Simulation summary

Crystal  Space group  Method  Result
NbMo3  Fm-3m  r2SCAN  shear modulus of elasticity 107 GPa; Young's modulus E 280 GPa
Ta3Te4  P63/m  G₀W₀@r2SCAN  G0W0 band narrowing at the Fermi level (r2SCAN starting point) -2 %; G0W0 occupied bandwidth (r2SCAN starting point) 7.25 eV; G0W0 quasiparticle weight at the Fermi level (r2SCAN starting point) 0.691
La3SbSe2  C2/m  r2SCAN  volume 30.7 A^3/atom
Zr3GaN  Cmcm  r2SCAN  shear modulus of elasticity 97 GPa; Young's modulus E 241 GPa